Computed values

Within r2SCAN+rVV10, the reaction O-Ge(OEt)3* + Te(SiMe3)2 → O-Ge(OEt)2(Te(SiMe3))* + SiMe3(OEt) (ligand swap with a co-reactant; following O-H* + Ge(OEt)4 → O-Ge(OEt)3* + EtOH; the grafted Ge is bonded to one O of the surface) on low-cristobalite SiO2(101) carrying 4.9 single (Q³) SiOH groups per 100 Å² (simulation cell of area 1.63 nm²) (remark: charges from the smooth valence density) is found to have a transition-state Bader charge of the reacting germanium atom of 2.18 e, a transition-state Bader charge of the reacting oxygen atom of -1.25 e, a transition-state Bader charge of the reacting tellurium atom of -0.61 e and a transition-state Bader charge of the reacting silicon atom of 2.57 e.